Within PBEsol at r2SCAN's lattice, the Si_C–Va_C center in 4H-SiC (polytype 4H, defect charge +1, local symmetry C1) is found to have an interatomic distance d_Si–Si from the defect Si, averaged over 4 adjacent Si atoms of 2.192 angstrom.